{"formula": "YMg2Ni", "sg": "Cmcm", "xc": "r²SCAN", "plasma frequency [eV]": 3.42, "rms Fermi velocity [×10⁵ m/s]": 3.93, "resistivity times mean free path [×10⁻¹⁶ Ω m²]": 18.4, "lowest plasma frequency [eV]": 2.66, "highest plasma frequency [eV]": 4.20, "resistivity times mean free path along best axis [×10⁻¹⁶ Ω m²]": 13.0}